Calculated properties

We ran r2SCAN meta-GGA on the (0 1 0) orthorhombic Ra2PdO3 surface in #71 (8.2 Å thin film) and found that its surface energy is 0.9 J/m2.

When the (010) surface of RuRh2Pt6 in C2/m (7.7 Å film) is calculated with optPBE-vdW (remark: doubtful: it includes the strain energy of another functional's geometry), the surface energy is 2.2 J/m2.

When the (10-10) surface of AlSiO3 in P-31m (4.1 Å film) is calculated with r2SCAN meta-GGA, the surface energy is 1.6 J/m2.

When the (0 1 0) monoclinic La2C2O surface in #15 (8.6 Å thin film) is calculated with DFT-LDA (remark: doubtful: it includes the strain energy of another functional's geometry), the surface energy is 1.0 J/m2.

We ran r2SCAN+SOC on the (010) surface of Ca3Zn2As4 in C2/m (8.2 Å film) (remark: doubtful: it includes the strain energy of another functional's geometry) and found that its surface energy is 0.9 J/m2.

We ran r2SCAN+SOC on the (10-10) trigonal Mg6PtAg2 surface in #164 (12.2 Å thin film) (remark: doubtful: it includes the strain energy of another functional's geometry) and found that its surface energy is 0.9 J/m2.

We ran GGA-PBEsol on the (100) surface of CaNiGe in P4/nmm (6.2 Å film) and found that its surface energy is 1.0 J/m2.

When the (0 0 1) monoclinic Bi2Te2Se surface in #11 (11.9 Å thin film) is calculated with HISS (remark: doubtful: it includes the strain energy of another functional's geometry), the surface energy is 0.3 J/m2.

When the (0 1 0) monoclinic PbCd3S4 surface in #8 (10.5 Å thin film) is calculated with GGA-PBEsol, the surface energy is 0.4 J/m2.

We ran r2SCAN meta-GGA on the (1 1 0) orthorhombic La4As2TeS surface in #74 (6.1 Å thin film) and found that its surface energy is 0.6 J/m2.

We ran PBEsol+D3 on the (11-20) trigonal CaMg2S3 surface in #164 (9.4 Å thin film) (remark: doubtful: it includes the strain energy of another functional's geometry) and found that its surface energy is 1.3 J/m2.

We ran MEAM (force field) on the (100) surface of MnFe2Ni in I4/mmm (6.9 Å film) and found that its surface energy is 2.1 J/m2.

When the (0 0 1) tetragonal Fe2Al surface in #141 (16.7 Å thin film) is calculated with PBEsol+SOC, the surface energy is 1.9 J/m2.

When the (100) surface of LuZnSn2 in P4/nmm (6.4 Å film) is calculated with vdW-DF2 (remark: doubtful: it includes the strain energy of another functional's geometry), the surface energy is 0.5 J/m2.

When the (1 1 0) tetragonal CoPt2 surface in #139 (3.8 Å thin film) is calculated with MEAM (force field), the surface energy is 2.3 J/m2.

We ran r2SCAN meta-GGA on the (1 1 0) tetragonal CoCu3Al4 surface in #123 (4.1 Å thin film) and found that its surface energy is 1.4 J/m2.

We ran r2SCAN meta-GGA on the (10-11) rhombohedral Nb7Mn6 surface in #166 (8.4 Å thin film) and found that its surface energy is 2.4 J/m2.

We ran SevenNet-l3i5 (machine-learned potential) on the (11-20) rhombohedral Co2PdNi4 surface in #160 (5.0 Å thin film) and found that its surface energy is 2.1 J/m2.

When the (1 1 0) B2 ScIr surface in #221 (6.8 Å thin film) is calculated with DFT-LDA (remark: doubtful: it includes the strain energy of another functional's geometry), the surface energy is 2.3 J/m2.

We ran HSEsol on the (0 1 0) monoclinic Ca2Ga3Al surface in #8 (9.0 Å thin film) (remark: doubtful: it includes the strain energy of another functional's geometry) and found that its surface energy is 1.0 J/m2.

We ran PBEsol+SOC on the (110) surface of HfIrCoIn in F-43m (6.7 Å film) and found that its surface energy is 1.9 J/m2.

We ran optB88-vdW on the (11-20) trigonal CoAuIn3 surface in #156 (6.7 Å thin film) (remark: doubtful: it includes the strain energy of another functional's geometry) and found that its surface energy is 0.9 J/m2.

We ran HSE06 hybrid DFT on the (1 0 1) tetragonal Ta2Nb2Mn surface in #139 (12.4 Å thin film) (remark: doubtful: it includes the strain energy of another functional's geometry) and found that its surface energy is 3.0 J/m2.

We ran EAM (force field) on the (1 1 0) monoclinic Ta5Cu surface in #12 (9.6 Å thin film) and found that its surface energy is 2.4 J/m2.